DFT results

formula & space group & case & method & result \\
\hline
GaH$_{3}$Zr(001) slab & Cmcm & t$_{film}$ = 5.5 Å & PBEsol & slab thickness between the outermost nuclei 4.669 Å; shortest interatomic distance 1.977 Å \\
S$_{2}$Se$_{2}$TaW & P$\bar{6}$m2 & neutral vacancy on the S sublattice, vs. pure elements, 24 atoms/cell & PBE+D3(BJ) & formation energy 4.0 eV \\
AgAsBa(11$\bar{2}$0) slab & P6$_{3}$/mmc & t$_{film}$ = 11.4 Å & PBEsol & valence band maximum below the vacuum level 3.5 eV \\
ordered Ta$_{1.5}$Nb$_{1.5}$CN$_{2}$ & Cm & neutral vacancy on the N sublattice (site 3 of 4), vs. pure elements, 36 atoms/cell & PBEsol & formation energy 2.8 eV \\